Computed values

DFT-r2SCAN predicts that a HfCoGe(001) slab (Pnma, No. 62) (terminated by Co over Ge) has an outward relaxation of surface Co atoms relative to the slab center of -0.08 Å.
DFT-r2SCAN gives the (114) surface of ZrIn3 (I4/mmm) (ending in ZrIn3 over ZrIn3) an outward relaxation of surface Zr atoms relative to the slab center of -0.17 Å.
DFT-r2SCAN gives a Hf$_{2}$Hg(103) slab (I4/mmm, No. 139) (terminated by Hf$_{2}$Hg over Hf$_{2}$Hg) an outward relaxation of surface Hf atoms relative to the slab center of -0.08 Å and an outward relaxation of surface Hg atoms relative to the slab center of 0.14 Å.
DFT-r2SCAN gives a LaZn$_{4}$(101) slab (Cmcm, No. 63) (terminated by Zn over LaZn$_{2}$) an outward relaxation of surface Zn atoms relative to the slab center of -0.10 Å.
DFT-r2SCAN predicts that the (100) surface of barite (BaSO$_{4}$) (terminated by O (out of 3 O) over S, 2 O (out of 3 O), BaO, BaO and 3 O) has an outward relaxation of surface O atoms relative to the slab center of -0.31 Å.
DFT-r2SCAN predicts that a MoPt2-type VPt$_{2}$(110) slab (terminated by VPt$_{2}$ over VPt$_{2}$) has an outward relaxation of surface Pt atoms relative to the slab center of -0.02 Å and an outward relaxation of surface V atoms relative to the slab center of -0.05 Å.
r2SCAN+rVV10 predicts that a LiBH$_{4}$·H$_{2}$O(100) slab (P2$_{1}$/c, No. 14) (terminated by H over H and H) has an outward relaxation of surface H atoms relative to the slab center of -0.03 Å.
DFT-r2SCAN predicts that a Ba$_{2}$PtO$_{3}$(110) slab (Immm, No. 71) (terminated by a half layer of O over Ba$_{2}$PtO$_{2}$) has an outward relaxation of surface O atoms relative to the slab center of -0.38 Å.
r2SCAN+rVV10 predicts that the (010) surface of Sb2TeSe5 (Cmcm) (ending in 2 Se over 2 Se and 2 Sb) has an outward relaxation of surface Se atoms relative to the slab center of 0.08 Å.
DFT-r2SCAN predicts that a LaSc(PO$_{4}$)$_{2}$(10$\bar{1}$2) slab (P$\bar{3}$m1, No. 164) (terminated by O over PO$_{3}$) has an outward relaxation of surface O atoms relative to the slab center of -0.93 Å.
DFT-r2SCAN predicts that the (100) surface of Nb5Ge3 (I4/mcm) (ending in Nb over Ge) has an outward relaxation of surface Nb atoms relative to the slab center of -0.29 Å.
r2SCAN+U+rVV10 predicts that a C$_{14}$H$_{28}$CoN$_{2}$O$_{12}$(100) slab (P$\bar{1}$, No. 2) (terminated by H over C) has an outward relaxation of surface H atoms relative to the slab center of 0.06 Å.